| formula | symmetry | case | functional | remark | result |
|---|---|---|---|---|---|
| free pair of neutral neon and osmium atoms | - | different orbitals for different spins, lowest state found | scalar-relativistic Hartree-Fock | unlike r2SCAN's | net unpaired electron count at an internuclear distance of 1.5 Å 4; net unpaired electron count at an internuclear distance of 1.6 Å 4 |
| B4 zinc oxide | - | magnesium at the zinc position, charge 0, atom: Zn with 4 O at 1.97 to 1.98 Å, 3.2 Å from the defect | r2SCAN ΔSCF | such values missed their lab check, which had only other elements | Zn 2p binding energy shift with respect to the pristine bulk 0.02 eV; initial-state Zn 2p binding-energy shift with respect to the pristine crystal 0.01 eV; screening contribution to the Zn 2p binding-energy shift with respect to the pristine crystal 0.01 eV |
| bixbyite indium oxide | Ia3̄ | pair made of magnesium at the indium position and an oxygen vacancy, charge +2, spin 1/2, on the In site with 6 O at a mean 2.19 Å, about C1 symmetry, nucleus: In with 6 O at 2.12 to 2.36 Å, 4.62 Å from the atom with the most spin | PBEsol on HSE06 geometries | - | NQCC of ¹¹⁵In -121 MHz; Voronoi atomic spin population ρ 0.003 electrons |
| β-silicon nitride | - | pair made of oxygen at the nitrogen position and a nitrogen vacancy, charge +1, spin 1/2, on the N site with 3 Si at a mean 1.73 Å and the N site with 3 Si at a mean 1.74 Å, about Cs symmetry, nucleus: Si with 3 N at 1.72 to 1.75 Å, 2.71 Å from the atom with the most spin | PBEsol on HSE06 geometries | this charge is never the stable one; the isotropic part lacks core polarization | ²⁹Si isotropic hyperfine coupling constant -238 MHz; axial spin-dipolar term b of the ²⁹Si A-tensor (A∥ = a_iso + 2b) -16.9 MHz |